First-principles data

| Crystal | Space group | Method | Result | expt. |
|---|---|---|---|---|
| orthorhombic K2P2S6 | Immm | r2SCAN+rVV10 | ρ_calc 2.19 g cm⁻³; formation energy with respect to competing phases -46 meV per atom; crystal binding energy relative to isolated atoms 3.54 eV atom⁻¹ | - |
| cubic Ca3Co4Si4 | I-43m | r²SCAN | ρ_calc 4.37 g cm⁻³; formation energy with respect to competing phases 8 meV per atom; crystal binding energy relative to isolated atoms 4.49 eV atom⁻¹; density of states at the Fermi level 0.64 per eV per atom | - |
| rhombohedral MgCdTeS | R3m | r2SCAN+rVV10 | ρ_calc 4.33 g cm⁻³; formation energy with respect to competing phases 153 meV per atom; crystal binding energy relative to isolated atoms 3.14 eV atom⁻¹ | - |
| tetragonal Co2Si3 | P-4c2 | r²SCAN | ρ_calc 5.63 g cm⁻³; formation energy with respect to competing phases 264 meV per atom; crystal binding energy relative to isolated atoms 4.86 eV atom⁻¹; density of states at the Fermi level 0.50 per eV per atom | - |
| tetragonal Nb5Te2 | I4/mmm | rev-vdW-DF2 | ρ_calc 8.15 g cm⁻³; formation energy with respect to competing phases 21 meV per atom; density of states at the Fermi level 0.96 per eV per atom | - |
| rhombohedral beryllium silicate | R-3 | r²SCAN | ρ_calc 2.97 g cm⁻³; formation energy with respect to competing phases -15 meV per atom; crystal binding energy relative to isolated atoms 6.39 eV atom⁻¹ | density 2.96 g/cm³ (phenacite, from X-ray cell) |
| orthorhombic ErZn2 | Imma | GGA-PBEsol | ρ_calc 8.88 g cm⁻³; formation energy with respect to competing phases -41 meV per atom; density of states at the Fermi level 0.58 per eV per atom | - |
| tetragonal Cu6ZnFe2Sn3S12 | I-4 | r²SCAN | ρ_calc 4.55 g cm⁻³; formation energy with respect to competing phases 20 meV per atom; crystal binding energy relative to isolated atoms 3.80 eV atom⁻¹ | - |
| orthorhombic magnesium indium oxide | Pnma | r²SCAN | ρ_calc 6.41 g cm⁻³; formation energy with respect to competing phases 172 meV per atom; crystal binding energy relative to isolated atoms 4.54 eV atom⁻¹ | - |
| Fe8Ga2Sn | C2/m | r²SCAN | ρ_calc 8.17 g cm⁻³; formation energy with respect to competing phases 82 meV per atom; crystal binding energy relative to isolated atoms 4.22 eV atom⁻¹; density of states at the Fermi level 0.46 per eV per atom | - |
| BaV3O8 | P21/m | r2SCAN+U | ρ_calc 4.29 g cm⁻³; formation energy with respect to competing phases -16 meV per atom | - |
| Ga4SnSb2Te | I-42m | r²SCAN | ρ_calc 5.43 g cm⁻³; formation energy with respect to competing phases 17 meV per atom | - |
| rhombohedral Sc3TaZn3 | R3m | r²SCAN | ρ_calc 6.37 g cm⁻³; formation energy with respect to competing phases 273 meV per atom; crystal binding energy relative to isolated atoms 3.57 eV atom⁻¹; density of states at the Fermi level 0.58 per eV per atom | - |
| rhombohedral NdBiO3 | R3c | HSE06 | ρ_calc 7.55 g cm⁻³; formation energy with respect to competing phases 93 meV per atom | - |
| CuMn2(PO4)2 | P-1 | r2SCAN+U | ρ_calc 3.92 g cm⁻³; formation energy with respect to competing phases -17 meV per atom | - |
| orthorhombic Hf3AlN | Cmcm | r2SCAN+rVV10 | ρ_calc 11.61 g cm⁻³; formation energy with respect to competing phases -34 meV per atom; crystal binding energy relative to isolated atoms 6.80 eV atom⁻¹; density of states at the Fermi level 0.46 per eV per atom | Hf3AlN (phase not stated): density 11.2 g/cm³ (ceramic) |
| monoclinic Al2Te2Se | Cc | r2SCAN+rVV10 | ρ_calc 4.33 g cm⁻³; formation energy with respect to competing phases 16 meV per atom; crystal binding energy relative to isolated atoms 3.71 eV atom⁻¹ | - |
| triclinic Cu2Zn3Sb4O16 | P1 | r2SCAN+U | ρ_calc 5.65 g cm⁻³; formation energy with respect to competing phases 235 meV per atom | - |
| orthorhombic CeCuAl4 | Cmcm | r²SCAN | ρ_calc 4.74 g cm⁻³; formation energy with respect to competing phases 7 meV per atom; crystal binding energy relative to isolated atoms 4.11 eV atom⁻¹; density of states at the Fermi level 0.40 per eV per atom | - |
| monoclinic Hf3ZrO | C2/c | r²SCAN | ρ_calc 11.55 g cm⁻³; formation energy with respect to competing phases 14 meV per atom; crystal binding energy relative to isolated atoms 6.71 eV atom⁻¹; density of states at the Fermi level 0.456 per eV per atom | - |
| orthorhombic Mn24Fe5 | Fmm2 | r²SCAN | ρ_calc 6.69 g cm⁻³; formation energy with respect to competing phases 120 meV per atom; crystal binding energy relative to isolated atoms 3.36 eV atom⁻¹; density of states at the Fermi level 0.82 per eV per atom | - |
| cubic Zr9Co7In14 | Fm-3m | r²SCAN | ρ_calc 8.06 g cm⁻³; formation energy with respect to competing phases 17 meV per atom; crystal binding energy relative to isolated atoms 4.27 eV atom⁻¹; density of states at the Fermi level 0.26 per eV per atom | - |
| rhombohedral ordered GeTe0.875S0.125 | R3m | r2SCAN+rVV10 | ρ_calc 5.89 g cm⁻³; formation energy with respect to competing phases 48 meV per atom; crystal binding energy relative to isolated atoms 3.37 eV atom⁻¹ | - |
| hexagonal Hf2ZnC | P63/mmc | r²SCAN | ρ_calc 11.08 g cm⁻³; formation energy with respect to competing phases 96 meV per atom; density of states at the Fermi level 0.43 per eV per atom | - |
| rhombohedral Cu4Zn3Ga2 | R-3m | r²SCAN | ρ_calc 7.99 g cm⁻³; formation energy with respect to competing phases 23 meV per atom; crystal binding energy relative to isolated atoms 2.95 eV atom⁻¹; density of states at the Fermi level 0.25 per eV per atom | - |
| rhombohedral HgZnSeS | R3m | r²SCAN | ρ_calc 6.44 g cm⁻³; formation energy with respect to competing phases 77 meV per atom; crystal binding energy relative to isolated atoms 2.40 eV atom⁻¹ | - |
| NOCl | P21/m | optB86b-vdW | ρ_calc 2.07 g cm⁻³; formation energy with respect to competing phases 94 meV per atom | - |
| orthorhombic Y3CoO6 | Cmc21 | r²SCAN | ρ_calc 5.29 g cm⁻³; formation energy with respect to competing phases 46 meV per atom; crystal binding energy relative to isolated atoms 6.61 eV atom⁻¹ | - |
| tetradymite-type Hf2PTe2 | R-3m | r²SCAN | ρ_calc 8.27 g cm⁻³; formation energy with respect to competing phases 1 meV per atom; density of states at the Fermi level 0.28 per eV per atom | - |
| orthorhombic Sc3SiSe2 | Immm | r²SCAN | ρ_calc 4.33 g cm⁻³; formation energy with respect to competing phases -1 meV per atom; crystal binding energy relative to isolated atoms 5.17 eV atom⁻¹; density of states at the Fermi level 0.32 per eV per atom | - |
| MnPt2Se6 | C2/m | r²SCAN | ρ_calc 8.12 g cm⁻³; formation energy with respect to competing phases 102 meV per atom; crystal binding energy relative to isolated atoms 3.73 eV atom⁻¹; density of states at the Fermi level 0.34 per eV per atom | - |
| tetragonal Ca2CoRu3Si4 | P-4m2 | r²SCAN | ρ_calc 5.62 g cm⁻³; formation energy with respect to competing phases 19 meV per atom; crystal binding energy relative to isolated atoms 5.35 eV atom⁻¹; density of states at the Fermi level 0.52 per eV per atom | - |